[PBEsol + Landauer transport] H at the Σ3(111)[1-10] symmetric tilt CTB of fcc Cu, interstitial, 1.51 solute atoms per nm² (remark: the same calculation in r2SCAN missed its lab check on pure metals' clean boundaries; the solute hardly binds there; the solute's site lies off the boundary plane; may not be converged): solute-induced increase in specific grain boundary resistance = 0.0245 fΩ m², areal resistance = 0.0511 fΩ m², mean reflection coefficient for electrons = 5.39 %, area-normalised Landauer conductance, G/A = 1.054 ×10¹⁵ S/m²
[LAK + Landauer transport] interstitial N at the (10 -6 -4 1)/(8 -6 -2 -9) asymmetric grain boundary (70°) of hcp Ru, site ranked 1 of 130 from the most stable by a learned potential, 0.99 solute atoms per nm² (remark: the same calculation in r2SCAN missed its lab check on pure metals' clean boundaries): solute-induced increase in specific grain boundary resistance = -0.025 fΩ m², areal resistance = 0.740 fΩ m², average probability that an electron coming from the (10 -6 -4 1) grain is reflected = 50.9 %, average probability that an electron coming from the (8 -6 -2 -9) grain is reflected = 56.8 %, area-normalised Landauer conductance, G/A = 0.7285 ×10¹⁵ S/m²
[PBEsol + Landauer transport] Ti at the Σ11(113)[1-10] STGB in bcc Mo, substituting for Mo, 3.04 solute atoms per nm² (remark: the same calculation in r2SCAN missed its lab check on pure metals' clean boundaries; may not be converged): solute-induced increase in specific grain boundary resistance = -0.040 fΩ m², areal resistance = 0.777 fΩ m², mean reflection coefficient for electrons = 49.4 %, area-normalised Landauer conductance, G/A = 0.6362 ×10¹⁵ S/m²
[PBEsol + Landauer transport] F incorporated interstitially at a (011) twin boundary (TB) in MnP-type NiSi, 1.51 solute atoms per nm² (remark: the same calculation in r2SCAN missed its lab check on pure metals' clean boundaries; may not be converged): solute-induced increase in specific grain boundary resistance = 0.44 fΩ m², areal resistance = 2.22 fΩ m², mean reflection coefficient for electrons = 55.9 %, area-normalised Landauer conductance, G/A = 0.2516 ×10¹⁵ S/m²